First-principles data

Calculations on the (010) facet of orthorhombic CoNiGeSi [Pmc21, no. 26] (17.5 Å thick film) with LDA yield an E_vac − EF of 4.35 eV.
Calculations on the (001) facet of orthorhombic BaSnGe2 [Cmcm, no. 63] (5.2 Å thick film) with LDA yield an E_vac − EF of 3.06 eV.
With PBE+D3(BJ), we obtain for a Sn-for-Sb substitution (site 1 of 2) in a sheet of Bi2Sb4Se3Te6 (12.5% Sn substitution) an E_vac − EF of 4.91 eV.
With PBE, we obtain for the (001) facet of B20 manganese monosilicide (4.5 Å thick film) an E_vac − EF of 4.43 eV.
Calculations on the (100) facet of monoclinic CoNiSi4 [C2/m, no. 12] (18.6 Å thick film) with PBE yield an E_vac − EF of 4.91 eV.
Calculations on the (010) facet of orthorhombic PdSeS [Pca21, no. 29] (17.6 Å thick film) with rev-vdW-DF2 yield an E_vac − EF of 4.51 eV.
Calculations on the (11-20) facet of trigonal Si2CGe [P3m1, no. 156] (5.1 Å thick film) with PBEsol yield an E_vac − EF of 4.84 eV.
With r2SCAN, we obtain for the (001) facet of Cu2Sb-type manganese aluminum germanide (11.7 Å thick film) (remark: doubtful) an E_vac − EF of 4.71 eV.
Calculations on the (111) facet of cubic CuAl3 [Pm-3m, no. 221] (9.0 Å thick film) with PBE yield an E_vac − EF of 4.03 eV.
With LDA, we obtain for the (001) facet of rutile vanadium dioxide (7.0 Å thick film) an E_vac − EF of 4.83 eV. As measured, VO2 (P21/c) has a work function of 4.81 eV.
With PW91, we obtain for neutral S on the Ta site in a sheet of ZrTaS4 (36 atoms/cell) an E_vac − EF of 5.30 eV.
With r2SCAN, we obtain for a two-dimensional (2D) nanosheet of HfSn3Te4S4 an E_vac − EF of 5.47 eV.
Calculations on the (110) facet of cubic FeCoMn2 [F-43m, no. 216] (4.0 Å thick film) with PBE yield an E_vac − EF of 4.42 eV.
Calculations on a (010) thin film of cobalt monoboride (thickness: approx. 11 Å) with PBEsol yield an E_vac − EF of 5.17 eV.
Calculations on the (0001) facet of Na3As-type rubidium arsenide (10.9 Å thick film) with PBE (remark: doubtful) yield an E_vac − EF of 2.00 eV.
With LDA, we obtain for the (11-20) facet of hexagonal chromium monophosphide [P63/mmc, no. 194] (7.6 Å thick film) (remark: doubtful) an E_vac − EF of 4.85 eV.